{"formula": "Al for Si in plane 3 (site 1, with 4 Si as neighbours) at a contact of amorphous Ti0.33Si0.67 on Si, sample 2", "xc": "r2SCAN (VASP, relaxed)", "impurity segregation energy from the bulk [eV]": -0.346, "electron SBH shift [eV]": 0.457, "volume change on adding the dopant [Å3]": -1.05}
{"formula": "B in a void of the film (site 1, with 2 Co as neighbours) at a contact of amorphous Co0.50Si0.50 on Si, sample 4", "xc": "HSE06 + SOC", "impurity segregation energy from the bulk [eV]": 0.175, "electron SBH shift [eV]": 0.204}
{"formula": "In_Ge at film site 17 of the a-Ti0.50(Si,Ge)0.50/Si0.5Ge0.5 contact (wide sample 3, neighbors: 5 Ti, 1 Ge, 3 Si)", "xc": "PET-MAD (a learned potential, unrelaxed)", "impurity segregation energy from the bulk [eV]": 0.872}
{"formula": "B for Si in plane 3 (site 1, with 4 Si as neighbours) at a contact of amorphous Ti0.50Si0.50 on Si, sample 1", "xc": "PET-MAD (a learned potential, unrelaxed)", "impurity segregation energy from the bulk [eV]": -0.508}
{"formula": "As_Si defect coordinated to 4 Ti and 2 Si at site 3 in plane 1 of Si/a-Ti0.50Si0.50 junction sample 7", "xc": "r2SCAN (VASP, relaxed)", "impurity segregation energy from the bulk [eV]": -1.19, "electron SBH shift [eV]": -0.0443, "volume change on adding the dopant [Å3]": 3.12}
{"formula": "Ga substituting for Si in plane 2 (site 1, 4 Si neighbors) at the a-Ti0.50Si0.50/Si interface, sample 23", "xc": "r2SCAN (VASP, relaxed, force limit: 0.01)", "impurity segregation energy from the bulk [eV]": -0.455, "electron SBH shift [eV]": 0.218, "volume change on adding the dopant [Å3]": -0.185}
{"formula": "wide sample 3 of the Si0.5Ge0.5/amorphous Ti0.50(Si,Ge)0.50 interface with P in place of Si at site 3 of layer 5 (surrounded by 1 Ge and 3 Si)", "xc": "r2SCAN (VASP, relaxed)", "impurity segregation energy from the bulk [eV]": -0.686, "electron SBH shift [eV]": -0.390, "volume change on adding the dopant [Å3]": -0.134}
{"formula": "P for Si in plane 3 (site 2, with 4 Si as neighbours) at a contact of amorphous Ti0.50Si0.50 on Si, sample 1", "xc": "r2SCAN (VASP, relaxed)", "impurity segregation energy from the bulk [eV]": -0.412, "electron SBH shift [eV]": -0.278, "volume change on adding the dopant [Å3]": -0.314}
{"formula": "Sb for Si in plane 5 (site 3, with 4 Si as neighbours) at a contact of amorphous Ti0.50Si0.50 on Si, wide sample 3", "xc": "r2SCAN (VASP, relaxed)", "impurity segregation energy from the bulk [eV]": -0.288, "electron SBH shift [eV]": -0.338, "volume change on adding the dopant [Å3]": 5.26}
{"formula": "S_Ge defect coordinated to 1 Ti and 3 Ge at site 3 in plane 1 of Ge/a-Ti0.50Ge0.50 junction sample 3", "xc": "PET-MAD (a learned potential, unrelaxed)", "impurity segregation energy from the bulk [eV]": -1.55}
{"formula": "Si0.5Ge0.5 contacted by amorphous Ti0.33(Si,Ge)0.67 (sample 3) with As in place of Ge at site 3 of plane 3 (neighboring atoms: 3 Ge, 1 Si)", "xc": "HSE06 + SOC", "impurity segregation energy from the bulk [eV]": -0.469, "electron SBH shift [eV]": -0.847}
{"formula": "B for Ge in plane 3 (site 3, with 3 Ge and 1 Si as neighbours) at a contact of amorphous Ti0.50(Si,Ge)0.50 on Si0.5Ge0.5, sample 13", "xc": "HSE06 + SOC", "impurity segregation energy from the bulk [eV]": -0.152, "electron SBH shift [eV]": 0.377}